LAK with a full core hole on r2SCAN geometries run on In-Ga-Zn oxide (amorphous, 3:2:1 metal atomic ratio), O atom (neighbours Ga at 1.86 Å (which has 4 O), Ga at 1.98 Å (5 O), In at 2.18 Å (6 O), In at 2.26 Å (5 O); 3.97 Å from the defect) at an O vacancy (charge 0; the missing O was bonded to 2 In and 1 Ga; nearest metals In at 1.7 Å, In at 1.9 Å, Ga at 2.6 Å, Ga at 3.1 Å and Ga at 3.4 Å) (remark: such values missed their lab check; a learned potential made the glass) finished: oxygen K-edge absorption threshold shift ΔE relative to the same atom in the absence of the defect = -0.18 eV, defect-induced shift of the same atom's O K-edge absorption centroid = -0.05 eV
r2SCAN with a full core hole run on In-Ga-Zn oxide (amorphous, 2:1:1 metal atomic ratio), O atom (of a hydroxyl; neighbours In at 2.12 Å (which has 6 O), In at 2.12 Å (6 O); H at 0.966 Å; 0.97 Å from the defect) at interstitial H (charge +1; as a hydroxyl; nearest metals In at 2.5 Å, In at 2.5 Å, Ga at 2.5 Å, Ga at 2.5 Å and In at 2.9 Å) (remark: such values missed their lab check; a learned potential made the glass) finished: oxygen K-edge absorption threshold shift ΔE relative to the same atom in the absence of the defect = 1.83 eV, defect-induced shift of the same atom's O K-edge absorption centroid = 0.59 eV
r2SCAN with a full core hole run on In-Ga-Zn oxide (amorphous, 3:1:2 metal atomic ratio), O atom (neighbours Zn at 2.02 Å (which has 4 O), Zn at 2.02 Å (4 O), In at 2.08 Å (5 O), In at 2.10 Å (5 O); 2.67 Å from the defect) at an O vacancy (charge +2; the missing O was bonded to 4 In; nearest metals In at 2.0 Å, In at 2.3 Å, In at 2.4 Å, In at 2.4 Å and Ga at 3.3 Å) (remark: such values missed their lab check; a learned potential made the glass; includes a lasting rearrangement of the glass) finished: oxygen K-edge absorption threshold shift ΔE relative to the same atom in the absence of the defect = -1.44 eV, defect-induced shift of the same atom's O K-edge absorption centroid = 0.17 eV
LAK with a full core hole on r2SCAN geometries run on a-InGaZnO4 (low density, 5.53 g/cc), O atom (of a hydroxyl; neighbours Zn at 2.05 Å (which has 4 O), In at 2.16 Å (6 O), In at 2.57 Å (6 O); H at 0.968 Å; 0.97 Å from the defect) at interstitial H (charge +1; as a hydroxyl; nearest metals Zn at 2.4 Å, In at 2.6 Å, In at 2.7 Å, Ga at 2.9 Å and In at 3.4 Å) (remark: such values missed their lab check; a learned potential made the glass; includes a lasting rearrangement of the glass) finished: oxygen K-edge absorption threshold shift ΔE relative to the same atom in the absence of the defect = 1.94 eV, defect-induced shift of the same atom's O K-edge absorption centroid = 1.10 eV
r2SCAN with a full core hole run on amorphous indium-gallium oxide (1:5 In:Ga), O atom (of a hydroxyl; neighbours Ga at 1.94 Å (which has 5 O), Ga at 2.02 Å (5 O); H at 0.974 Å; 0.97 Å from the defect) at interstitial H (charge +1; as a hydroxyl; nearest metals Ga at 2.4 Å, Ga at 2.5 Å, Ga at 2.9 Å, In at 3.0 Å and Ga at 3.1 Å) (remark: such values missed their lab check; a learned potential made the glass; includes a lasting rearrangement of the glass) finished: oxygen K-edge absorption threshold shift ΔE relative to the same atom in the absence of the defect = 1.92 eV, defect-induced shift of the same atom's O K-edge absorption centroid = 1.04 eV
r2SCAN with a full core hole run on amorphous indium-zinc oxide (5:1 In:Zn), O atom (neighbours In at 2.10 Å (which has 5 O), In at 2.11 Å (6 O), In at 2.14 Å (5 O), In at 2.34 Å (6 O); 2.11 Å from the defect) at an O vacancy (charge +2; the missing O was bonded to 4 In; nearest metals In at 2.1 Å, In at 2.4 Å, In at 2.6 Å, In at 3.1 Å and In at 3.1 Å) (remark: such values missed their lab check; a learned potential made the glass) finished: oxygen K-edge absorption threshold shift ΔE relative to the same atom in the absence of the defect = 0.33 eV, defect-induced shift of the same atom's O K-edge absorption centroid = 0.03 eV
r2SCAN with half a core hole run on amorphous gallium-zinc oxide (5:1 Ga:Zn), O atom (neighbours Ga at 1.89 Å (which has 4 O), Ga at 1.93 Å (4 O), Ga at 2.07 Å (4 O); 3.15 Å from the defect) at an O vacancy (charge +2; the missing O was bonded to 2 Ga and 2 Zn; nearest metals Ga at 2.2 Å, Ga at 2.4 Å, Zn at 2.5 Å, Zn at 2.8 Å and Ga at 3.4 Å) (remark: such values missed their lab check; a learned potential made the glass) finished: oxygen K-edge absorption threshold shift ΔE relative to the same atom in the absence of the defect = -0.04 eV, defect-induced shift of the same atom's O K-edge absorption centroid = 0.16 eV
LAK with a full core hole on r2SCAN geometries run on amorphous gallium-zinc oxide (1:5 Ga:Zn), O atom (neighbours Zn at 1.93 Å (which has 4 O), Zn at 1.95 Å (3 O), Ga at 1.96 Å (4 O), Zn at 1.97 Å (4 O); 2.86 Å from the defect) at an O vacancy (charge +2; the missing O was bonded to 4 Zn; nearest metals Zn at 2.4 Å, Zn at 2.5 Å, Zn at 2.5 Å, Zn at 2.7 Å and Zn at 3.6 Å) (remark: such values missed their lab check; a learned potential made the glass) finished: oxygen K-edge absorption threshold shift ΔE relative to the same atom in the absence of the defect = -0.31 eV, defect-induced shift of the same atom's O K-edge absorption centroid = 0.01 eV
r2SCAN with a full core hole run on amorphous gallium-zinc oxide (1:1 Ga:Zn), O atom (of a hydroxyl; neighbours Ga at 1.88 Å (which has 4 O), Ga at 1.90 Å (4 O); H at 1.003 Å; 1.0 Å from the defect) at interstitial H (charge +1; as a hydroxyl; nearest metals Ga at 2.4 Å, Ga at 2.5 Å, Zn at 2.8 Å, Zn at 2.8 Å and Ga at 3.0 Å) (remark: such values missed their lab check; a learned potential made the glass) finished: oxygen K-edge absorption threshold shift ΔE relative to the same atom in the absence of the defect = 2.58 eV, defect-induced shift of the same atom's O K-edge absorption centroid = 1.14 eV
LAK with a full core hole on r2SCAN geometries run on In-Ga-Zn oxide (amorphous, 2:1:3 metal atomic ratio), O atom (neighbours Zn at 1.98 Å (which has 4 O), Zn at 2.00 Å (5 O), Zn at 2.08 Å (4 O), In at 2.18 Å (5 O); 2.71 Å from the defect) at an O vacancy (charge +2; the missing O was bonded to 2 In and 1 Zn; nearest metals Zn at 2.3 Å, In at 2.3 Å, In at 2.8 Å, In at 3.1 Å and In at 3.2 Å) (remark: such values missed their lab check; a learned potential made the glass) finished: oxygen K-edge absorption threshold shift ΔE relative to the same atom in the absence of the defect = -0.35 eV, defect-induced shift of the same atom's O K-edge absorption centroid = 0.13 eV
r2SCAN with half a core hole run on amorphous indium-zinc oxide (2:1 In:Zn), hydroxyl's O at interstitial H (charge +1) (remark: such values missed their lab check; a learned potential made the glass; some sites aren't minima in HSE06; some sites include a lasting rearrangement of the glass) finished: mean shift of the O K-edge absorption onset relative to the same atom in the defect-free structure (32 sites) = 2.04 eV, shift of the O K-edge absorption threshold with respect to the same atom in the absence of the defect, minimum across 32 sites = 1.21 eV, O K-edge absorption onset shift relative to the same atom without the defect, maximum over 32 sites = 2.59 eV, standard deviation (1σ) of the O K-edge absorption onset shift over 32 sites = 0.29 eV, site-matched ΔE0 of the O K edge onset relative to the pristine host, averaged over 5 sites bonded to 2 In = 1.80 eV, O K-edge onset shift relative to the same atom without the defect, averaged over the 10 sites bonded to 2 In and 1 Zn = 2.07 eV
LAK with a full core hole on r2SCAN geometries run on amorphous In-Ga-Zn oxide (In:Ga:Zn = 2:1:2), hydroxyl's O at interstitial H (charge +1) (remark: such values missed their lab check; a learned potential made the glass; some sites aren't minima in HSE06; some sites include a lasting rearrangement of the glass) finished: mean shift of the O K-edge absorption onset relative to the same atom in the defect-free structure (28 sites) = 1.83 eV, shift of the O K-edge absorption threshold with respect to the same atom in the absence of the defect, minimum across 28 sites = 0.99 eV, O K-edge absorption onset shift relative to the same atom without the defect, maximum over 28 sites = 2.65 eV, standard deviation (1σ) of the O K-edge absorption onset shift over 28 sites = 0.45 eV, site-matched ΔE0 of the O K edge onset relative to the pristine host, averaged over 4 sites bonded to 2 In = 1.91 eV, O K-edge onset shift relative to the same atom without the defect, averaged over the 3 sites bonded to 2 In and 1 Ga = 1.83 eV